compound; space group; method; result; measured
CaI2; P-3m1, No. 164; OFR2; "lattice constant a 4.437 Å; lattice constant c 7.015 Å"; a = 4.49 Å (CdI2 type)
Pb3BiV3O12; Cc, No. 9; DFT (r2SCAN); "lattice constant a 10.793 Å; lattice constant b 15.259 Å; lattice constant c 9.339 Å; cell angle β 125.29 degrees"; -
Ti2Ag; I4/mmm; revTPSS; "lattice constant a 2.915 Å; lattice constant c 11.826 Å"; a = 2.96, c = 11.85 Å (MoSi2 type (C11b), converted to the accepted unit cell)
Tl2CeP2S7; P21/c, No. 14; DFT-PBE; "lattice constant a 9.821 Å; lattice constant b 6.782 Å; lattice constant c 21.583 Å; cell angle β 110.12 degrees"; -